Simulation summary

r²SCAN+rVV10 run on Cd2InAlSb2Te2 (space group C2) finished: volumetric mass density = 5.40 g cm⁻³, E_hull (compound itself excluded from the hull) = 47 meV atom⁻¹, cohesive energy (E_coh) = 2.78 eV per atom
r²SCAN+U run on V₄Th₂SrBaO₁₂ (space group Pm) finished: volumetric mass density = 7.32 g cm⁻³, E_hull (compound itself excluded from the hull) = 18 meV atom⁻¹